Computed values

Formula  System  Functional  Remark  Result
short-circuited TiN(111)/HfO<sub>2</sub>(001)/TiN(111) capacitor with a polar Pca2_1 film and Ti-terminated electrodes  8 cation planes thick, rock-salt TiN strained to fit the film, abrupt single-domain model, polarization counted from cubic fluorite, with 1/2 F added for each outermost cation at its top interface, polarized toward the top interface  HSE06 band edges on the r2SCAN+rVV10 line-up  this method missed its lab check  Schottky barrier for electrons Φ<sub>Bn</sub> (P away from the contact) 1.50 eV; n-type Schottky barrier with polarisation pointing towards the interface 1.20 eV; hole Schottky barrier height with polarization pointing away from the interface 4.63 eV; Φ<sub>p</sub> (P pointing toward the interface) 4.93 eV
metal-ferroelectric-metal stack of (001)-oriented P4mm BaTiO<sub>3</sub> and Pt(001) electrodes at zero bias  film thickness 25 cation layers, ending in BaO, Pt (fcc) electrodes matched to the film's in-plane lattice, ideal abrupt monodomain model  RPBE on r2SCAN+rVV10 geometries  the same calculation in HSE06 missed its lab check  Schottky barrier for electrons Φ<sub>Bn</sub> (P away from the contact) 0.50 eV; n-type Schottky barrier with polarisation pointing towards the interface 0.93 eV; hole Schottky barrier height with polarization pointing away from the interface 1.42 eV; Φ<sub>p</sub> (P pointing toward the interface) 0.98 eV
KNbO<sub>3</sub>(001) thin-film capacitor (polar tetragonal P4mm phase) with Ni-terminated NiAl(001) electrodes at zero bias (short circuit)  16 cation planes thick, ending in NbO2 below and KO above, CsCl-type NiAl strained to fit the film, abrupt single-domain model, polarized toward the top interface, reached by spontaneous reversal from the opposite polarity  spin-polarized r2SCAN+rVV10 on geometries relaxed without spin  the same calculation in HSE06 missed its lab check; sensitive to the k-mesh; carriers spilled into the film in r2SCAN+rVV10, so barriers and fields reflect a pinned band edge, not the interface  Schottky barrier for electrons Φ<sub>Bn</sub> (P away from the contact) 0.02 eV; n-type Schottky barrier with polarisation pointing towards the interface -0.14 eV; hole Schottky barrier height with polarization pointing away from the interface 1.96 eV; Φ<sub>p</sub> (P pointing toward the interface) 2.12 eV
wurtzite Al<sub>0.67</sub>Sc<sub>0.33</sub>N(0001) film sandwiched between Ti-terminated TiN(111) electrodes under short-circuit conditions  8 cation planes thick, ordered alloy with zigzag chains of the rarer cation, rock-salt TiN strained to fit the film, single domain, with Ga in place of all the outermost cations at its top interface, polarized toward the top interface  LDA on r2SCAN+rVV10 geometries  the same calculation in HSE06 missed its lab check; the electrode is strained by up to 5.6%; an interface reacted  Schottky barrier for electrons Φ<sub>Bn</sub> (P away from the contact) 0.33 eV; n-type Schottky barrier with polarisation pointing towards the interface 0.37 eV; hole Schottky barrier height with polarization pointing away from the interface 2.36 eV; Φ<sub>p</sub> (P pointing toward the interface) 2.32 eV
a shorted capacitor of polar (Pca21) Hf0.5Zr0.5O2 (001) between Ti-ended TiN(111) electrodes  8 cation planes thick, ordered alloy, rock-salt TiN strained to fit the film, abrupt single-domain model, polarization counted from cubic fluorite  HSE06 band edges on the r2SCAN+rVV10 line-up  this method missed its lab check; the film became distorted at an interface  n-type Schottky barrier with polarisation pointing towards the interface 0.81 eV
shorted MIM capacitor with Ni(001) electrodes and a tetragonal (P42/nmc) Hf<sub>0.5</sub>Zr<sub>0.5</sub>O<sub>2</sub>(100) dielectric  8 cation planes thick, ordered alloy, clamped to the polar phase's lattice, pseudocubic indices, fourfold axis in the plane along the polar phase's long axis, fcc Ni strained to fit the film, abrupt single-domain model  RPBE on r2SCAN+rVV10 geometries  the same calculation in HSE06 missed its lab check  average electron Schottky barrier of the top and bottom interfaces 1.07 eV; hole injection barrier averaged over the top and bottom electrodes 3.30 eV
(111)-oriented polar orthorhombic HfO<sub>2</sub> (space group Pca2_1) between short-circuited (0001)-oriented ruthenium electrodes  single-domain film of 8 cation planes, atomically sharp contacts to hcp ruthenium strained to match it, polarization with respect to the cubic fluorite phase  HSE06 band edges on the r2SCAN+rVV10 line-up  this method missed its lab check  Schottky barrier for electrons Φ<sub>Bn</sub> (P away from the contact) 2.53 eV; n-type Schottky barrier with polarisation pointing towards the interface 2.76 eV; hole Schottky barrier height with polarization pointing away from the interface 3.59 eV; Φ<sub>p</sub> (P pointing toward the interface) 3.35 eV
(111)-oriented polar orthorhombic ZrO<sub>2</sub> (space group Pca2_1) between short-circuited (0001)-oriented ruthenium electrodes  6 cation planes thick, hcp Ru strained to fit the film, abrupt single-domain model, polarization counted from cubic fluorite, with 1/2 O removed for each outermost cation at its top interface, polarized away from the top interface  HSE06 band edges on the r2SCAN+rVV10 line-up  this method missed its lab check  Schottky barrier for electrons Φ<sub>Bn</sub> (P away from the contact) 1.84 eV; n-type Schottky barrier with polarisation pointing towards the interface 2.24 eV; hole Schottky barrier height with polarization pointing away from the interface 3.65 eV; Φ<sub>p</sub> (P pointing toward the interface) 3.25 eV
shorted MIM capacitor with a wurtzite Al<sub>0.67</sub>Sc<sub>0.33</sub>N(0001) dielectric and Mo(110) electrodes  8 cation planes thick, ordered alloy with zigzag chains of the rarer cation, bcc Mo strained to fit the film, abrupt single-domain model, with Al in place of all the outermost cations at its top interface, polarized away from the top interface  TASK on r2SCAN+rVV10 geometries  the same calculation in HSE06 missed its lab check  Schottky barrier for electrons Φ<sub>Bn</sub> (P away from the contact) 1.36 eV; n-type Schottky barrier with polarisation pointing towards the interface 1.81 eV; hole Schottky barrier height with polarization pointing away from the interface 2.67 eV; Φ<sub>p</sub> (P pointing toward the interface) 2.22 eV
shorted capacitor of polar (Pca21) Hf0.5Zr0.5O2 (001) on Ti-ended TiN(111) and under W(110)  8 cation planes thick, ordered alloy, rock-salt TiN and bcc W strained to fit the film, abrupt single-domain model, polarization counted from cubic fluorite, polarized away from the top interface  r2SCAN+rVV10  the same calculation in HSE06 missed its lab check; the film became distorted at an interface  n-type Schottky barrier with polarisation pointing towards the interface 0.39 eV
short-circuited TiB<sub>2</sub>(0001)/ZrO<sub>2</sub>(001)/TiB<sub>2</sub>(0001) capacitor with a polar Pca2_1 film and Ti-terminated electrodes  MFM stack with abrupt interfaces, single-domain FE of 8 cation layers, AlB<sub>2</sub>-type TiB<sub>2</sub> strained to the FE lattice, P counted from nonpolar cubic fluorite  HSE06 band edges on the r2SCAN+rVV10 line-up  this method missed its lab check; the film became distorted at an interface  Schottky barrier for electrons Φ<sub>Bn</sub> (P away from the contact) 1.18 eV; n-type Schottky barrier with polarisation pointing towards the interface 0.81 eV; hole Schottky barrier height with polarization pointing away from the interface 4.37 eV; Φ<sub>p</sub> (P pointing toward the interface) 4.73 eV
PbZr<sub>0.5</sub>Ti<sub>0.5</sub>O<sub>3</sub>(001) thin-film capacitor (polar tetragonal P4mm phase) with Rh-terminated RhAl(001) electrodes at zero bias (short circuit)  17 cation planes thick, ending in PbO, ordered alloy, CsCl-type RhAl strained to fit the film, abrupt single-domain model  PBEsol with a finer k-mesh on r2SCAN+rVV10 geometries  the same calculation in HSE06 missed its lab check; the electrode is strained by up to 5.2%  Schottky barrier for electrons Φ<sub>Bn</sub> (P away from the contact) 1.26 eV; n-type Schottky barrier with polarisation pointing towards the interface 0.80 eV; hole Schottky barrier height with polarization pointing away from the interface 1.14 eV; Φ<sub>p</sub> (P pointing toward the interface) 1.60 eV
short-circuited Ti(0001)/wurtzite ZnO(0001)/Ti(0001) capacitor  thickness 8 cation planes, hcp Ti electrodes strained to the film's lattice, monodomain  PBEsol on r2SCAN+rVV10 geometries  the same calculation in HSE06 missed its lab check; an electrode reconstructed; an interface reacted; carriers spilled into the film in r2SCAN+rVV10, so barriers and fields reflect a pinned band edge, not the interface  Schottky barrier for electrons Φ<sub>Bn</sub> (P away from the contact) -0.94 eV; n-type Schottky barrier with polarisation pointing towards the interface -0.45 eV; hole Schottky barrier height with polarization pointing away from the interface 1.64 eV; Φ<sub>p</sub> (P pointing toward the interface) 1.15 eV
short-circuited TiN(111)/ZrO<sub>2</sub>(001)/TiN(111) capacitor with a polar Pca2_1 film and Ti-terminated electrodes  8 cation planes thick, rock-salt TiN strained to fit the film, abrupt single-domain model, polarization counted from cubic fluorite, with 1/2 F added for each outermost cation at its top interface, polarized away from the top interface  TASK on r2SCAN+rVV10 geometries  the same calculation in HSE06 missed its lab check; a band edge is near the Fermi level in r2SCAN+rVV10, so carriers may spill into the film; electrons in the film probably pin an interface's barrier  Schottky barrier for electrons Φ<sub>Bn</sub> (P away from the contact) 0.92 eV; n-type Schottky barrier with polarisation pointing towards the interface 0.15 eV; hole Schottky barrier height with polarization pointing away from the interface 4.23 eV; Φ<sub>p</sub> (P pointing toward the interface) 4.99 eV
wurtzite Ga<sub>0.67</sub>Sc<sub>0.33</sub>N(0001) film sandwiched between Ti-terminated TiC(111) electrodes under short-circuit conditions  single-domain film of 8 cation layers, zigzag-chain ordering of the minority cation, NaCl-type TiC coherently strained to the film  RPBE on r2SCAN+rVV10 geometries  the same calculation in HSE06 missed its lab check; the electrode is strained by up to 6.3%; an interface reacted; rough, as the potential in the film isn't linear  Schottky barrier for electrons Φ<sub>Bn</sub> (P away from the contact) 1.07 eV; n-type Schottky barrier with polarisation pointing towards the interface 0.60 eV; hole Schottky barrier height with polarization pointing away from the interface 2.07 eV; Φ<sub>p</sub> (P pointing toward the interface) 2.54 eV
a shorted capacitor of polar (Pca21) Hf0.5Zr0.5O2 (001) between Mo(110) electrodes  8 cation planes thick, ordered alloy, bcc Mo strained to fit the film, abrupt single-domain model, polarization counted from cubic fluorite, with Zr in place of all the outermost cations at its top interface, polarized toward the top interface  PBEsol with a finer k-mesh on r2SCAN+rVV10 geometries  the same calculation in HSE06 missed its lab check  Schottky barrier for electrons Φ<sub>Bn</sub> (P away from the contact) 1.42 eV; n-type Schottky barrier with polarisation pointing towards the interface 1.93 eV; hole Schottky barrier height with polarization pointing away from the interface 2.64 eV; Φ<sub>p</sub> (P pointing toward the interface) 2.12 eV